We ran r2SCAN on NbW2B (Pmmn) and found that its magnetization M is 0.0 μB per atom.